DFT results

When orthorhombic AsCuPtS$_2$ [Cmc2$_1$, orthorhombic] is calculated with HSE06 + spin-orbit coupling, the undoped thermopower S at 300 K with relaxation time inversely proportional to the DOS is -92 μV/K, the undoped thermopower S at 600 K with relaxation time inversely proportional to the DOS is 60 μV/K and the undoped thermopower S at 900 K with relaxation time inversely proportional to the DOS is 106 μV/K.
When BiPO4 [P21/m] is calculated with r2SCAN, the largest ω$_{LO}$ among the polar modes is 1164 cm^-1.